Computed values

Crystal & Case & Functional & Remark & Result \\
\hline
the reaction CHNH* → CH* + NH* on Co/Si-terminated CoSi(100) & - & RPBE//rev-vdW-DF2 & - & activation energy from the adsorbed reactant 1.41 eV \\
reaction Rh(acac)(CO)* → Rh(acac)* + CO* on Al/Rh-terminated RhAl(110) & acac: acetylacetonate & optB88-vdW//rev-vdW-DF2 & the same calculation in rev-vdW-DF2 missed its lab check; an earlier saddle may be higher & activation energy from the adsorbed reactant 0.46 eV \\
reaction CpH* → (Cp)* + H* on Si-terminated ZrSi2(021) (axes c < a < b) & - & optB88-vdW//rev-vdW-DF2 & the same calculation in rev-vdW-DF2 missed its lab check & activation energy from the adsorbed reactant 1.03 eV; transition-state energy relative to the gas-phase reactant -0.41 eV \\
splitting of surface-bound NHN into surface-bound N$_2$ and one hydrogen adatom on the (001) face of beta-Mo$_2$N terminated by molybdenum and nitrogen & - & r2SCAN+rVV10//rev-vdW-DF2 & the same calculation in rev-vdW-DF2 missed its lab check & activation energy from the adsorbed reactant 0.96 eV \\